elementary step *SiH → *H + *Si on Ni(111)
functional: RPBE//rev-vdW-DF2
remark: the saddle is mainly another motion than the bond's breaking
intrinsic activation energy of the surface step, from the adsorbed reactant: 0.62 eV

CH2CHOH* on Ir(111)
functional: rev-vdW-DF2
remark: this method missed its lab check on binding energies
adsorption free energy in the harmonic approximation at 200 °C and 10 Pa: -0.13 eV
adsorption free energy in the harmonic approximation at 300 °C and 10 Pa: 0.15 eV
adsorption free energy in the harmonic approximation at 400 °C and 10 Pa: 0.44 eV

Pd2Al3 (#164), off-center C on the Al site, Wyckoff position 1a of Al
functional: PBEsol
remark: not checked against measurements
formation energy above that of the most favorable C site, at the Pd-rich extreme where the formation energy of a native defect falls to zero: 1.98 eV
formation energy above that of the most favorable C site, at the Al-rich extreme where the formation energy of a native defect falls to zero: 3.48 eV
E_f − E_f,min for C sites at mid-range chemical potentials: 2.73 eV

single tungsten adatom on tungsten (110) with platinum on a quarter of the top-layer lattice sites
functional: transition-state theory on RPBE with r2SCAN+rVV10's prefactor
remark: not checked against measurements; the added element's arrangement is assumed; the prefactor is assumed, and may be tenfold off
exchange frequency per pathway with a surface atom at 25 °C: 0.00012 s⁻¹
exchange frequency per pathway with a surface atom at 100 °C: 0.23 s⁻¹
exchange frequency per pathway with a surface atom at 250 °C: 1300 s⁻¹
exchange frequency per pathway with a surface atom at 400 °C: 150000 s⁻¹

the gas-phase reaction SiClI3 → SiClI2 + I
functional: r2SCAN+rVV10//PBE0-D3(BJ)
ΔH_rxn at 298 K: 264.6 kJ/mol

α-cristobalite SiO2 cut along the (101) plane and hydroxylated to 4.9 Q³ Si–OH groups per nm², etch step (*O)3SiF + CF4(g) → (*O)2SiF2 + *OCF3 (CF4 breaking the Si-O back bond), simulation cell of 1.63 nm²
functional: HSE06-D3(BJ)//r2SCAN+rVV10
remark: not checked against measurements
binding energy of the reactant to the surface (negative if bound): -0.15 eV
product energy minus the sum of the isolated reactant energies: 0.53 eV

the gas-phase dissociative electron attachment e⁻ + ScOF → ScF⁻ + O
functional: ωB97M-V//ωB97X-D3(BJ)
remark: not checked against measurements
thermodynamic threshold energy at 0 K: 5.76 eV

free pair of neutral manganese and osmium atoms, spin treatment: unrestricted, state: lowest found
functional: scalar-relativistic CCSD(T)
remark: unlike r2SCAN's
net unpaired electron count at an internuclear distance of 2 Å: 7